Computed values

Compound, Space group, Theory, Result
AgGa4Sn, C2/m, r2SCAN, R at λ = 450 nm 80 %; R at λ = 550 nm 79 %; R at λ = 633 nm 80 %; R at λ = 650 nm 80 %
Mn8Si, Fmm2, r2SCAN, K0 84 GPa